{"formula": "Ba2LaZrO6", "sg": "C2/m", "case": "-0.8% uniaxial strain along [010]", "xc": "r2SCAN meta-GGA", "longest Zr bond length in the first coordination shell [Å]": 2.112, "mean transverse strain ε_trans [%]": 0.212}
{"formula": "ordered MgHf0.5Zr0.5N2", "sg": "P2/m, no. 10", "case": "+1.2% biaxial strain in the (010) plane", "xc": "r2SCAN meta-GGA", "longest Zr bond length in the first coordination shell [Å]": 2.237, "out-of-plane strain normal to (010) [%]": -0.416}